Computed values

Q: What does r2SCAN+rVV10 give for Li₈Ca₂Cu₁₉ in P3̄m1?
A: The E_form is 0.01 eV per atom.

Q: What does r2SCAN+rVV10 give for NbCl₅ (niobium(V) chloride) in C2/m?
A: The E_form is -1.58 eV per atom.
As measured, NbCl5 (C2/m) has a formation enthalpy of -797 kJ/mol (monoclinic, 298 K).

Task: estimate the DFT-r2SCAN result for Fe₂PdCu in P4mm.
Answer: E_form -0.02 eV per atom

Task: estimate the r2SCAN+U result for NaTi₂Cl₆ in C2/m.
Answer: E_form -1.94 eV per atom

Q: What does r2SCAN+rVV10 give for Cs4Zr15C12S6 in P-3?
A: The E_form is -1.18 eV per atom.

Q: What does HSEsol give for ordered AgCd₂InTe₀.₂₅Se₃.₇₅ in Pm?
A: The E_form is -0.61 eV per atom.

Q: What does DFT-r2SCAN give for Sc2S3 in C2/m?
A: The E_form is -2.13 eV per atom.
Measurements on Sc2S3 (Fddd) find a formation enthalpy of -1171.5 kJ/mol (298 K).

Q: What does DFT-r2SCAN give for Ta₂RuAu in Fm3̄m?
A: The E_form is 0.09 eV per atom.